Simulation summary

| Compound | Symmetry | Case | Theory | Result | observed |
|---|---|---|---|---|---|
| tetradymite (Bi14Te13S8) | R-3 | at 300 K | r2SCAN+rVV10 | lattice contribution to the thermal conductivity 1.2 W/(m K); lattice thermal conductivity κl in the absence of isotopic disorder 1.2 W/(m K); polycrystalline lattice thermal conductivity (100 nm grain size) 0.77 W/(m K); lattice component of thermal diffusivity 0.92 mm²/s; CV per unit volume 1.27 MJ/(m³ K); anharmonic phonon linewidth as a percentage of phonon frequency (weighted by heat capacity) 4.0 | - |
| CaSr₂Te₃ | No. 71 | calculated at 300 K | r2SCAN+rVV10 | κL,a 6.8 W/(m K); b-axis lattice thermal conductivity 8.0 W/(m K); lattice thermal conductivity along the c axis 6.2 W/(m K) | - |
| permingeatite (Cu₃SbSe₄) | - | calculated at 300 K | r²SCAN | lattice contribution to the thermal conductivity 4.7 W/(m K); lattice thermal conductivity κl in the absence of isotopic disorder 4.7 W/(m K); polycrystalline lattice thermal conductivity (100 nm grain size) 2.5 W/(m K); lattice component of thermal diffusivity 2.7 mm²/s; CV per unit volume 1.76 MJ/(m³ K); anharmonic phonon linewidth as a percentage of phonon frequency (weighted by heat capacity) 3.2 | thermal conductivity = 3.11 W/(m K) (300 K, total) |
| Cd₂HgSeS₂ | No. 36 | calculated at 300 K | r2SCAN+rVV10 | κL,a 0.83 W/(m K); b-axis lattice thermal conductivity 0.91 W/(m K); lattice thermal conductivity along the c axis 1.0 W/(m K) | - |